{"compound": "LaOsSi₃", "space_group": "I4mm", "method": "HSE06", "volume [Å³ per atom]": 18.1}
{"compound": "ZnSiAs2", "space_group": "Pna21", "method": "PET-MAD-S 1.6 (machine-learned potential)", "volume [Å³ per atom]": 21.6}